Computed values

Mn2RuZnC (P4/mmm) by PBEsol (remark: not the ground state; doubtful) → DOS near EF (about ±0.2 eV) 0.841 states/eV per atom